First-principles data

r²SCAN predicts that the (100) surface of HfCoGe [Pnma] (6.4 Å film) has a D(E) averaged from about 0.2 eV below to about 0.2 eV above EF of 0.677 states/eV per atom.
SCAN+rVV10 predicts that the (110) surface of Hf2MoPtSi2 [Pmc21] (10.1 Å film) has a D(E) averaged from about 0.2 eV below to about 0.2 eV above EF of 0.618 states/eV per atom.